Computed values

Hf2GaN in R3m
functional: r2SCAN meta-GGA
density of states within about 0.2 eV of the Fermi level: 0.317 states/eV per atom
mean Fermi velocity: 5.644 10⁵ m/s
Drude plasma energy (mean over directions): 4.395 eV
Drude plasma energy (in the basal plane): 4.840 eV
Drude plasma energy (along c): 3.332 eV
resistivity times mean free path, ρλ (mean over directions): 15.91 10⁻¹⁶ Ω m²

Ga5 N4 P1 in #44
functional: r2SCAN meta-GGA
lowest optical phonon at the zone centre (negative if imaginary): 107.7 cm⁻¹